According to r²SCAN, Ti2CN (P-1) has a density of states within about 0.4 eV of the Fermi level of 0.308 states/eV per atom.
At the r²SCAN level, the Mg-Co-Ir-Sn compound Mg4Co3IrSn4 (I-42m) (remark: doubtful: the cell isn't fully relaxed) shows a density of states within about 0.4 eV of the Fermi level of 0.546 states/eV per atom, a spin polarisation near the Fermi level of -0.12 %, a highest zone-centre vibration of the computed cell of 274.6 cm⁻¹, a largest spin moment on one atom of 0.934 μB and an energy of mixing from MgCoSn and MgIrSn in the P4/nmm structure of 2.991 meV/atom.
At the r2SCAN+rVV10+SOC level, the Hf-Zn-In compound Hf2Zn3In (Fmmm) shows a density of states within about 0.4 eV of the Fermi level of 0.435 states/eV per atom.
According to r²SCAN, In replacing Ge (next to 1 Ge, 4 Si, 1 V and 4 W) in VW2Ge3Si3 (I4mm) (site fraction 1/12) has a density of states within about 0.4 eV of the Fermi level of 0.286 states/eV per atom.
At the WC level, VRuNiGa (I-4m2) shows a density of states within about 0.4 eV of the Fermi level of 0.799 states/eV per atom.
At the r²SCAN level, La3Co3Ni3As5P (P2) (far pair) shows a density of states within about 0.4 eV of the Fermi level of 0.567 states/eV per atom.
According to GGA-PBEsol, Ti substituting for Nb in Nb2Rh9Zn (P4/mmm) (25% Ti) has a density of states within about 0.4 eV of the Fermi level of 0.865 states/eV per atom.
According to GGA-PBEsol, Sr replacing Ba in Ba-Ni-Ga compound BaNi3Ga2 (P-1) (site fraction 1/4) has a density of states within about 0.4 eV of the Fermi level of 0.669 states/eV per atom.
At the MS-B86bl level, the La-Rh-Ni-Ga compound LaRhNiGa2 (P4/nmm) shows a density of states within about 0.4 eV of the Fermi level of 0.573 states/eV per atom.
According to HISS, K3ZrTa2O9 (potassium zirconium tantalum oxide) (P-3m1) has a density of states within about 0.4 eV of the Fermi level of 0.340 states/eV per atom.
According to HISS, Sn5Ge6Si5 (P3m1) has a density of states within about 0.4 eV of the Fermi level of 0.071 states/eV per atom.
According to GGA-PBEsol, neutral Ag on the Y site in Y-Sc-Ag-Cu compound YScAgCu (P4mm) (periodic cell with 32 atoms) has a density of states within about 0.4 eV of the Fermi level of 0.791 states/eV per atom.